Computed values

tetragonal Ti5Mo4Al (space group P4/mmm, no. 123) by v2-sregTM -> DOS within ~0.2 eV of EF 1.356 states/eV per atom
Ba2CaTaS6 (space group C2/m) by WC -> DOS within ~0.2 eV of EF 0.820 states/eV per atom
monoclinic RaN2 (space group C2/c, no. 15), under biaxial strain of +0.75% in the (010) plane by r2SCAN -> DOS within ~0.2 eV of EF 0.589 states/eV per atom, strain energy 0.445 meV atom⁻¹, mean in-plane normal stress in the tension-positive convention 0.616 GPa
tetragonal NpPd5Al2 (space group I4/mmm, no. 139) by HSE06 (remark: not the ground state) -> DOS within ~0.2 eV of EF 0.325 states/eV per atom, near-EF spin polarization 42.42 %, maximum atom-resolved spin moment 3.158 μ_B
tetragonal NbIrGa5 (space group P4/mmm, no. 123), pressure: 10 GPa by HSE06 -> DOS within ~0.2 eV of EF 0.311 states/eV per atom
Sc3GeN (space group Pm-3m), at 12 GPa by N12 -> DOS within ~0.2 eV of EF 0.504 states/eV per atom
tetragonal CrNi8 (space group I4/mmm, no. 139) by GAM -> DOS within ~0.2 eV of EF 1.848 states/eV per atom, near-EF spin polarization -29.33 %, maximum atom-resolved spin moment 2.593 μ_B
tetragonal Pd2CuIn (space group P4/mmm, no. 123) by HSE06 -> DOS within ~0.2 eV of EF 0.169 states/eV per atom, Fermi velocity averaged over the Fermi surface 8.797 10⁵ m/s, G_VRH 55.11 GPa, E_VRH 146.2 GPa, stiffness matrix element C11 190.4 GPa, stiffness matrix element C12 109.1 GPa
tetragonal LaRuPtSi2 (space group P4/nmm, no. 129) by r2SCAN -> DOS within ~0.2 eV of EF 0.414 states/eV per atom, G_VRH 67.60 GPa, E_VRH 176.4 GPa, stiffness matrix element C11 265.5 GPa, stiffness matrix element C12 105.7 GPa, stiffness matrix element C13 105.1 GPa
trigonal Ge3SSe2Te3 (space group P3m1, no. 156) by HSE06 -> DOS within ~0.2 eV of EF 0.447 states/eV per atom
trigonal NbWMoS6 (space group P3m1, no. 156), uniaxially strained by -3% along [11-20] by MS-B86bl -> DOS within ~0.2 eV of EF 0.278 states/eV per atom
tetragonal MnPtNi2 (space group P4/mmm, no. 123), lattice fixed to that of MnPtPd2 by LDA -> DOS within ~0.2 eV of EF 1.093 states/eV per atom, Fermi velocity averaged over the Fermi surface 2.549 10⁵ m/s, near-EF spin polarization -6.66 %, maximum atom-resolved spin moment 3.573 μ_B, orbital moment m_orb of the most strongly magnetic element 0.062 μ_B